Simulation summary

compound & space group & theory & average volume per atom [Å³/atom] \\
\hline
K3H2F & Immm & r2SCAN+D3(BJ) & 20.5 \\